DFT results

When NbO₈Ti₃ [P2/m, No. 10] is calculated with DFT (r2SCAN), the density ρ is 4.69 g/cm3, the formation energy with respect to competing phases is 15 meV per atom, the cohesive energy is 6.78 eV per atom and the density of states at the Fermi level is 0.39 per eV per atom.
When Br₂CuRb (010) [C2/c, No. 15] is calculated with r2SCAN+rVV10, the ionisation energy is 4.49 eV.